DFT results

r2SCAN meta-GGA predicts that a neutral Al vacancy in ScAl (Pm-3m) (removed Al referred to the pure element) (remark: not checked against measurements) has a formation energy of 1.44 eV.
r²SCAN+rVV10 on rescaled r²SCAN geometries gives the neutral Ru vacancy in cubic RuSi (Pm-3m) (Δμ_Ru = 0 relative to the pure element) (remark: not checked against measurements) a formation energy of 2.07 eV.
PBEsol on rescaled r²SCAN geometries predicts that the neutral N vacancy in tetragonal Ti2CN (I4_1/amd) (Δμ_N = 0 relative to the pure element) (remark: not checked against measurements) has a formation energy of 2.81 eV.
PBEsol on rescaled r²SCAN geometries predicts that the neutral Al vacancy in cubic Al3Sc (Pm-3m) (Δμ_Al = 0 relative to the pure element) (remark: not checked against measurements) has a formation energy of 1.60 eV.
RPBE on rescaled r²SCAN geometries predicts that the neutral Nb vacancy in tetragonal NbAl3 (I4/mmm) (Δμ_Nb = 0 relative to the pure element) (remark: not checked against measurements) has a formation energy of 2.37 eV.
PBEsol on rescaled r²SCAN geometries gives the neutral Rh vacancy in cubic RhAl (Pm-3m) (Δμ_Rh = 0 relative to the pure element) (remark: not checked against measurements) a formation energy of 1.90 eV.
r²SCAN+rVV10 on rescaled r²SCAN geometries gives the neutral N vacancy in trigonal V2N (P-31m) (minimum over inequivalent N sites, μ_N from pure N) (remark: not checked against measurements) a formation energy of 3.81 eV.
r²SCAN+rVV10 on rescaled r²SCAN geometries gives a neutral Ru vacancy in RuAl (Pm-3m) (removed Ru referred to the pure element) (remark: not checked against measurements) a formation energy of 1.90 eV.
RPBE on rescaled r²SCAN geometries gives a neutral C vacancy in TaC (Fm-3m) (removed C referred to the pure element) (remark: not checked against measurements) a formation energy of 0.38 eV.
RPBE on rescaled r²SCAN geometries gives the neutral Ni vacancy in trigonal Ni2Al3 (P-3m1) (Δμ_Ni = 0 relative to the pure element) (remark: not checked against measurements) a formation energy of 1.93 eV.
RPBE on rescaled r²SCAN geometries gives the neutral Ir vacancy in orthorhombic IrSi (Pnma) (Δμ_Ir = 0 relative to the pure element) (remark: not checked against measurements) a formation energy of 1.68 eV.
r2SCAN meta-GGA predicts that a neutral Ti vacancy in Ti2N (P42/mnm) (removed Ti referred to the pure element) (remark: not checked against measurements) has a formation energy of 3.83 eV.
PBEsol on rescaled r²SCAN geometries predicts that the neutral Ta vacancy in trigonal Ta2C (P-3m1) (Δμ_Ta = 0 relative to the pure element) (remark: not checked against measurements) has a formation energy of 5.67 eV.
r2SCAN meta-GGA gives a neutral Ni vacancy in NiAl (Pm-3m) (removed Ni referred to the pure element) (remark: not checked against measurements) a formation energy of 1.12 eV.
RPBE on rescaled r²SCAN geometries gives the neutral Si vacancy in hexagonal VSi2 (P6_222) (Δμ_Si = 0 relative to the pure element) (remark: not checked against measurements) a formation energy of 2.09 eV.
RPBE on rescaled r²SCAN geometries gives the neutral N vacancy in hexagonal TaN (P-62m) (Δμ_N = 0 relative to the pure element) (remark: not checked against measurements) a formation energy of 2.87 eV.
RPBE on rescaled r²SCAN geometries predicts that a neutral single vacancy in hexagonal Os (P6_3/mmc) (remark: not checked against measurements) has a formation energy of 3.13 eV.
r²SCAN+rVV10 on rescaled r²SCAN geometries predicts that the neutral Ti vacancy in orthorhombic TiSi (Pnma) (Δμ_Ti = 0 relative to the pure element) (remark: not checked against measurements) has a formation energy of 3.51 eV.
r2SCAN meta-GGA predicts that the neutral Ir vacancy in cubic IrAl (Pm-3m) (Δμ_Ir = 0 relative to the pure element) (remark: not checked against measurements; the real crystal is probably full of vacancies, unlike this ideal one) has a formation energy of 0.67 eV.
RPBE on rescaled r²SCAN geometries predicts that the neutral Mo vacancy in orthorhombic Mo2C (Pbcn) (Δμ_Mo = 0 relative to the pure element) (remark: not checked against measurements) has a formation energy of 2.43 eV.
r2SCAN meta-GGA predicts that the neutral Ti vacancy in tetragonal TiAl3 (I4/mmm) (Δμ_Ti = 0 relative to the pure element) (remark: not checked against measurements) has a formation energy of 2.73 eV.
RPBE on rescaled r²SCAN geometries predicts that the neutral Zr vacancy in cubic ZrN (Fm-3m) (Δμ_Zr = 0 relative to the pure element) (remark: not checked against measurements) has a formation energy of 2.30 eV.
PBEsol on rescaled r²SCAN geometries predicts that a neutral Nb vacancy in Nb2N (P-31m) (removed Nb referred to the pure element) (remark: not checked against measurements) has a formation energy of 3.19 eV.
RPBE on rescaled r²SCAN geometries gives a neutral Re vacancy in Re (P63/mmc) (remark: not checked against measurements) a formation energy of 3.10 eV.